Simulation summary

NaCdPS4 (I-4) by PBEsol → mean electron mass 0.42 m_e
HfZr2S5Se (P3m1) by r2SCAN → mean electron mass 0.66 m_e
ordered Mg0.5Zn0.5S0.25Te0.5Se0.25 (Pm) by PBEsol+D3(BJ) → mean electron mass 0.15 m_e
Ga3BN2P2 (P-4m2) by BEEF-vdW (remark: doubtful: the gap is so narrow that the bands may be inverted) → mean electron mass 0.12 m_e
CaTaNO2 (P4mm) by LDA → mean electron mass 0.50 m_e
NbPtGa (F-43m) by SCAN → mean electron mass 0.17 m_e
SrCaO2 (I41/amd) by r2SCAN → mean electron mass 0.55 m_e
RbZnSbI6 (P312) by SCAN → mean electron mass 1.40 m_e
Sr3Ca2Bi2O2 (P-4m2) by r2SCAN → mean electron mass 0.23 m_e
Cs2K2AgAuSb2 (P-1) by PBEsol → mean electron mass 0.33 m_e
ordered In0.5Ga0.25Al0.25Sb0.75As0.25 (P1) by r2SCAN → mean electron mass 0.04 m_e
KAg3TiSe4 (P-43m) by GAM → mean electron mass 0.47 m_e
Zn8SeTe7 (P3m1) by TASK → mean electron mass 0.23 m_e
Mg3Ga2O6 (R3m) by r2SCAN+rVV10 → mean electron mass 0.30 m_e
ordered Ga0.25Al0.75As0.75Sb0.25 (Cm) by r2SCAN → mean electron mass 0.29 m_e
Mg4SnS4Te (R3m) by TASK → mean electron mass 1.23 m_e